Within revPBE, a neutral Ga antisite on the P site (Ga_P) (next to 1 Al and 3 Ga) in AlGaInP₃ (P3m1, #156) (24-atom supercell, elemental reference states) (remark: doubtful: it includes the strain energy of another functional's geometry) is found to have a formation enthalpy of 2.61 eV.

Within PBE+D3(BJ), a neutral missing B atom (v_B) (site 2 of 3) in Al₂GaB₃N₆ (Cm, #8) (36-atom supercell, elemental reference states) is found to have a formation enthalpy of 6.72 eV.

A neutral missing C atom (v_C) in Zr₂Hf₂CN₃ (R3̄m, #166) (32-atom supercell, elemental reference states) was studied in PBE, where its formation enthalpy equals 1.65 eV.

Within MACE-MPA-0 (machine-learned potential), a neutral Se-on-Te antisite (next to 3 Mo) in TiMoSe2Te2 (P3m1) (24-atom cell, from the pure elements) (remark: doubtful: it includes the strain energy of another functional's geometry) is found to have a formation enthalpy of -0.50 eV.

A neutral O interstitial (Oᵢ) in zincblende indium mononitride (32-atom supercell, In-rich conditions) was studied in PBEsol, where its formation enthalpy equals 0.86 eV.

A neutral missing Si atom (v_Si) (site 6 of 8) in ordered Ge₀.₀₆₂₅Si₀.₉₃₇₅ (Amm2, #38) (32-atom supercell, Si-rich conditions) was studied in PBE (remark: doubtful: it includes the strain energy of another functional's geometry), where its formation enthalpy equals 3.36 eV.

A neutral missing N atom (v_N) (site 2 of 3) in Zr₆CN₃ (R3, #146) (30-atom supercell, elemental reference states) was studied in PBE, where its formation enthalpy equals 3.64 eV.

Within PET-MAD-S 1.6 (machine-learned potential), a neutral missing Al atom (v_Al) in AlGaIn₂Sb₄ (R3m, #160) (32-atom supercell, elemental reference states) is found to have a formation enthalpy of 2.55 eV.

Within PET-OMAD-S (machine-learned potential), a neutral C vacancy (next to 1 Nb, 1 Ta and 4 Ti) in TiTaNbC3 (I4mm) (30-atom cell, from the pure elements) is found to have a formation enthalpy of 0.70 eV.

Within PBEsol, a neutral Ni-on-Si antisite in B20 NiSi (P213) (32-atom cell, Ni-rich) is found to have a formation enthalpy of -2.32 eV.

A neutral O vacancy (site 2 of 3) in LuGaO3 (C2/m) (30-atom cell, from the pure elements) was studied in r2SCAN (remark: doubtful: it includes the strain energy of another functional's geometry), where its formation enthalpy equals 5.42 eV.

Within LDA, a neutral missing Pd atom (v_Pd) (6-fold site) in Pd₂KO₃ (R3̄m, #166) (24-atom supercell, elemental reference states) (remark: doubtful: it includes the strain energy of another functional's geometry) is found to have a formation enthalpy of 2.84 eV.

A neutral missing N atom (v_N) in WC-type niobium(III) nitride (36-atom supercell, Nb-rich conditions) was studied in PBE, where its formation enthalpy equals 1.94 eV.

Within PBE+D3(BJ), a neutral Ge-on-Si antisite in SnGeSi2O8 (Cmmm) (24-atom cell, from the pure elements) is found to have a formation enthalpy of 3.14 eV.

Within LDA, a neutral Ge vacancy (site 1 of 4) in Ge2SiN4 (Pm) (42-atom cell, from the pure elements) (remark: doubtful: it includes the strain energy of another functional's geometry) is found to have a formation enthalpy of 9.96 eV.

Within RPBE, a neutral C antisite on the Ge site (C_Ge) (site 1 of 2) in Si₃CGe₂ (P3m1, #156) (24-atom supercell, elemental reference states) (remark: doubtful: it includes the strain energy of another functional's geometry) is found to have a formation enthalpy of -0.44 eV.

Within LDA, a neutral Si vacancy (site 1 of 2) in GeSi3O8 (Cmmm) (24-atom cell, from the pure elements) (remark: doubtful: it includes the strain energy of another functional's geometry) is found to have a formation enthalpy of 14.89 eV.

A neutral H interstitial (Hᵢ) in ordered Hf₀.₅Ti₀.₅Se₂ (P3̄m1, #164) (24-atom supercell, elemental reference states) was studied in r2SCAN+D3(BJ), where its formation enthalpy equals 0.63 eV.

A neutral missing N atom (v_N) (site 2 of 6) in Al₃Ga₂ScN₆ (Cm, #8) (36-atom supercell, elemental reference states) was studied in PBEsol, where its formation enthalpy equals 4.42 eV.

A neutral Sb-on-Bi antisite in BiSbTe3 (R3m) (35-atom cell, from the pure elements) was studied in PET-OMat-S+D3(BJ) (machine-learned potential), where its formation enthalpy equals 0.23 eV.

Within r2SCAN+D3(BJ)-ATM, a neutral missing K atom (v_K) in Mo₃KSe₃ (P6₃/m, #176) (28-atom supercell, elemental reference states) (remark: doubtful) is found to have a formation enthalpy of 2.14 eV.

Within SevenNet-l3i5 (machine-learned potential), a neutral missing O atom (v_O) in zirconium(IV) silicate (ZrSiO₄) (F4̄3m, #216) (24-atom supercell, elemental reference states) is found to have a formation enthalpy of 5.77 eV.

A neutral Ge vacancy (site 3 of 3) in Ge3C (P-6m2) (32-atom cell, Ge-rich) was studied in PBE (remark: doubtful: it includes the strain energy of another functional's geometry), where its formation enthalpy equals -0.69 eV.

Within PBE, a neutral missing Ga atom (v_Ga) (site 4 of 5) in AlGa₅P₃Sb₃ (P3m1, #156) (36-atom supercell, elemental reference states) (remark: doubtful) is found to have a formation enthalpy of 3.18 eV.